Simulation summary

We ran SOGGA on AuMg$_{3}$Zn$_{2}$ (space group Amm2, No. 38) and found that its density of states within about 0.4 eV of the Fermi level is 0.244 states/eV per atom.
We ran HSEsol on ordered Sr$_{0.5}$Ca$_{0.5}$NbB$_{4}$ (space group Immm, No. 71) and found that its density of states within about 0.4 eV of the Fermi level is 0.238 states/eV per atom.
When CGaTi$_{3}$ (space group Cmcm, No. 63) is calculated with HSE12, the density of states within about 0.4 eV of the Fermi level is 0.403 states/eV per atom.
When Ag$_{2}$CdO$_{4}$Pb (space group I$\bar{4}$2m, No. 121) is calculated with revTPSS, the density of states within about 0.4 eV of the Fermi level is 0.445 states/eV per atom.
When MoV$_{3}$ (space group Fm$\bar{3}$m, No. 225) is calculated with PBEsol, the density of states within about 0.4 eV of the Fermi level is 1.366 states/eV per atom, the highest zone-centre vibration of the computed cell is 287.9 cm⁻¹ and the energy of mixing from Mo and V in the Im-3m structure is -63.62 meV/atom.
When Te$_{3}$Ti (space group P2$_{1}$/m, No. 11) is calculated with HSE06+D3(BJ), the density of states within about 0.4 eV of the Fermi level is 0.237 states/eV per atom and the highest zone-centre vibration of the computed cell is 282.9 cm⁻¹.
We ran LDA on Au$_{5}$Rh$_{3}$Ta$_{4}$ (space group Cm, No. 8) and found that its density of states within about 0.4 eV of the Fermi level is 0.709 states/eV per atom.
We ran HSE06 on AgSc$_{4}$Sn$_{4}$Zn$_{3}$ (space group Imm2, No. 44) and found that its density of states within about 0.4 eV of the Fermi level is 0.330 states/eV per atom.
We ran r2SCAN on Cu$_{6}$Se$_{6}$Te (space group R$\bar{3}$m, No. 166) and found that its density of states within about 0.4 eV of the Fermi level is 0.425 states/eV per atom.
We ran HSE03+SOC on C$_{3}$HfN$_{3}$V$_{5}$ (space group P3m1, No. 156) and found that its density of states within about 0.4 eV of the Fermi level is 0.375 states/eV per atom.
When NbRhPtZn (space group F222) is calculated with PBEsol+SOC, the density of states within about 0.4 eV of the Fermi level is 0.495 states/eV per atom.
We ran r2SCAN+rVV10 on Al$_{9}$NbTi$_{2}$ (space group Fmmm, No. 69) and found that its density of states within about 0.4 eV of the Fermi level is 0.334 states/eV per atom.
When Nb10FeRe (space group I4/mmm) is calculated with r2SCAN, the density of states within about 0.4 eV of the Fermi level is 0.947 states/eV per atom, the spin polarisation near the Fermi level is -0.17 % and the largest spin moment on one atom is 2.179 μB.
We ran LDA on Ba$_{3}$Te$_{6}$Ti$_{2}$ (space group I4/mmm, No. 139) and found that its density of states within about 0.4 eV of the Fermi level is 0.832 states/eV per atom, its spin polarisation near the Fermi level is 29.03 % and its largest spin moment on one atom is 0.442 μB.
We ran PBEsol on Ba3Au2Cu2As4 (space group P-3m1) and found that its density of states within about 0.4 eV of the Fermi level is 0.433 states/eV per atom.
When AgMnCdAlO4 (space group I-4) is calculated with PBEsol+SOC, the density of states within about 0.4 eV of the Fermi level is 0.351 states/eV per atom, the largest spin moment on one atom is 4.289 μB and the largest orbital moment on one atom, in size is 0.007 μB.
We ran PBEsol on Ga$_{2}$MoTi$_{3}$ (space group P2/m, No. 10) and found that its density of states within about 0.4 eV of the Fermi level is 0.576 states/eV per atom.
When Ag$_{3}$Si (space group C2/m, No. 12) is calculated with r2SCAN, the density of states within about 0.4 eV of the Fermi level is 0.321 states/eV per atom.
We ran PBEsol on Al$_{2}$O$_{9}$Sr$_{3}$Zr (space group P$\bar{3}$m1, No. 164) and found that its density of states within about 0.4 eV of the Fermi level is 0.560 states/eV per atom, its shear modulus (Hill average) is 87.56 GPa, its Young's modulus (Hill average) is 221.8 GPa, its elastic constant C11 is 274.2 GPa, its elastic constant C12 is 100.2 GPa and its elastic constant C13 is 103.5 GPa.
We ran LDA on Sr4Sc4In3Ga (space group I4mm) (+1% uniaxial strain along [110]) and found that its density of states within about 0.4 eV of the Fermi level is 0.795 states/eV per atom.
We ran optB88-vdW on CoMnNi$_{10}$ (space group C2/m, No. 12) and found that its density of states within about 0.4 eV of the Fermi level is 1.302 states/eV per atom, its spin polarisation near the Fermi level is -45.14 % and its largest spin moment on one atom is 3.146 μB.
We ran PBEsol on AlCoSi (space group P4/nmm, No. 129) and found that its density of states within about 0.4 eV of the Fermi level is 0.517 states/eV per atom and its highest zone-centre vibration of the computed cell is 462.9 cm⁻¹.
We ran HSE06 on FeGa2 (space group Pmmm) and found that its density of states within about 0.4 eV of the Fermi level is 0.269 states/eV per atom, its shear modulus (Hill average) is 45.32 GPa, its Young's modulus (Hill average) is 112.8 GPa, its highest zone-centre vibration of the computed cell is 292.6 cm⁻¹, its largest spin moment on one atom is 2.792 μB and its Poisson's ratio (Hill average) is 0.244.
When Ge$_{5}$P$_{6}$Si (space group Cm, No. 8) is calculated with r2SCAN, the density of states within about 0.4 eV of the Fermi level is 0.036 states/eV per atom.